DFT results

HfWSe2Te2 (P-6m2) by r2SCAN+rVV10 => elastic constant C33 48.45 GPa, elastic constant C44 11.28 GPa, Poisson's ratio (Hill average) 0.341
rhombohedral PbZn3Te4 (R3m) by MACE-MPA-0+D3(BJ) (machine-learned potential) (remark: without LO-TO splitting) => highest zone-center phonon 182 cm-1
trigonal AlSCl (P3m1), +1% uniaxial strain parallel to [1-100] by rVV10 => volume 24 Å³/atom
trigonal SrLaCu2P2 (P-3m1) by r2SCAN => density of states within about 0.2 eV of the Fermi level 0.321 states/eV per atom, Drude plasma energy (mean over directions) 2.493 eV, Drude plasma energy (in the basal plane) 3.018 eV, Drude plasma energy (along c) 0.663 eV, resistivity times mean free path, ρλ (mean over directions) 28.93 10⁻¹⁶ Ω m², resistivity times mean free path, ρλ (in the basal plane) 19.80 10⁻¹⁶ Ω m²
hexagonal Y3Cu2PdIn3 (P-62m) by PBEsol => elastic constant C33 106.9 GPa, elastic constant C44 65.39 GPa, highest zone-centre vibration of the computed cell 178.1 cm⁻¹, Poisson's ratio (Hill average) 0.294, longitudinal speed of sound in a polycrystal 4.433 km/s, transverse speed of sound in a polycrystal 2.393 km/s
monoclinic RbSnH2 (C2) by LDA => volume 26 Å³/atom
monoclinic K3Cu2AgC6 (C2/m) by HSE06 => theoretical band gap 3.0 eV
monoclinic Al3Ga2Sb2As3 (Cm), -1% (001) biaxial strain by HISS => theoretical band gap 1.7 eV
Ta4ZrNbW2Co4 (Amm2), -0.75% biaxial strain in the (001) plane by PET-OMAD-S (machine-learned potential) => lowest optical phonon at the zone centre (negative if imaginary) 90.00 cm⁻¹
orthorhombic ZrTaO4F (P2221) by TM (remark: doubtful) => hole mass (harmonic mean over directions) 1.902 m_e
tetragonal Zr4Ti3NbGe4 (I-42m) by r2SCAN => density of states within about 0.4 eV of the Fermi level 0.696 states/eV per atom, highest zone-centre vibration of the computed cell 327.7 cm⁻¹, energy of mixing from ZrTiGe and ZrNbGe in the P4/nmm structure -5.059 meV/atom
orthorhombic Zr3Co (Cmcm) by r2SCAN => lowest optical phonon at the zone centre (negative if imaginary) 67.22 cm⁻¹